| formula | space group | case | theory | remark | result | experiment |
|---|---|---|---|---|---|---|
| monoclinic BeZnGe2N4 | Pc | - | HSE | - | computed smallest direct band-gap energy Eg,dir 4.04 eV; ρ_calc 5.60 g/cm3; energy above the lowest-energy combination of other phases 26 meV per atom | - |
| rhombohedral Bi2SbSe | R-3m | - | r²SCAN+rVV10 | - | ρ_calc 8.67 g/cm3; energy above the lowest-energy combination of other phases 101 meV per atom; atomization energy per atom 2.74 eV per atom; D(EF) 0.53 per eV per atom | - |
| tetragonal ordered W0.4Mo0.6 | I4/mmm | slab: large | r²SCAN | - | N adsorption energy (r2SCAN) -2.21 eV; O adsorption energy (r2SCAN) -1.93 eV; r2SCAN adsorption energy of N relative to that of O -0.279 eV | - |
| monoclinic Pd11CoLa28 | Cm | - | r²SCAN | - | volume 30.6 Å^3/atom | - |
| cubic double perovskite WZnBa2O6 (110) | - | - | r²SCAN+rVV10 | - | surface formation energy 1.19 J/m^2 | - |
| monoclinic BaGe4O9 | C2 | - | HSE | - | computed electronic band gap 4.89 eV | - |
| monoclinic Ga2SrO4 | P21/c | - | a learned potential, on slabs that it relaxed and DFT didn't | - | area-weighted surface energy of the Wulff shape (MLIP-relaxed slabs, no DFT relaxation) 1.36 J/m^2; surface area share of the dominant form in the equilibrium morphology (slabs relaxed by ML potential, not DFT) 22 %; flatness of the equilibrium crystal shape from slabs relaxed with a machine-learning potential rather than DFT 1.15; equilibrium morphology elongation (slabs optimised with an ML potential, not with DFT) 1.07; Wulff shape sphericity (MLIP-relaxed slabs, no DFT relaxation) 0.955 | - |
| monoclinic Dy4Te3S4 | C2/m | - | r²SCAN | 4f moments left out | net magnetic moment μ 0.00 μB per atom | - |
| monoclinic WZnO4 | P2/c | - | r²SCAN | - | enthalpy of formation -2.14 eV per atom | formation enthalpy -1230.9 kJ/mol (monoclinic, 298 K) |
| monoclinic PbAg2O2 | C2/c | interstitial H | a hydrogen-like model (on r²SCAN+rVV10's band mass) | a hydrogen-like estimate | DD-RSH-CAM energy separation between the deepest defect level and the nearer of the VBM and CBM 0.05 eV; DD-RSH-CAM donor level of Hi below the conduction band minimum 0.05 eV | - |
| orthorhombic AlInSrTe4 (010) | I222 | - | r²SCAN | - | surface formation energy 0.17 J/m^2 | - |
| monoclinic RhCu16Y7O32 | C2 | - | r²SCAN+U | - | B0 172 GPa | - |